First-principles data

- La5Pt (space group Cm): r²SCAN Vzz(Pt) 24.0 ×10²¹ V/m², ηQ(Pt) 0.05
- hexagonal Zr3IrAu2Al3 (space group P-62m, no. 189): r²SCAN magnitude of the Ir quadrupole coupling constant 263 MHz, highest nuclear quadrupole resonance frequency of iridium 131 MHz, Vzz(Au) -8.73 ×10²¹ V/m², ηQ(Au) 0.00, magnitude of the Au quadrupole coupling constant 116 MHz, highest nuclear quadrupole resonance frequency of gold 57.8 MHz
- CdGa4As4Se (space group R3m): r²SCAN r.m.s. amplitude of thermal vibration of Se along the c-axis at T = 298 K 0.095 Å, u_rms of Se perpendicular to c at 298 K 0.122 Å
- trigonal Sr5Nb4O15 (space group P-3c1, no. 165), holes: HSE06 with spin–orbit coupling (remark: The holes are so heavy that they may hop rather than move in bands, which the calculation assumes) Seebeck coefficient S at T = 900 K and doping concentration 1e+18 cm⁻³ 848 μV K⁻¹, Seebeck coefficient S at T = 900 K and doping concentration 1e+19 cm⁻³ 650 μV K⁻¹, Seebeck coefficient S at T = 900 K and doping concentration 1e+20 cm⁻³ 451 μV K⁻¹, Seebeck coefficient S at T = 900 K and doping concentration 1e+21 cm⁻³ 252 μV K⁻¹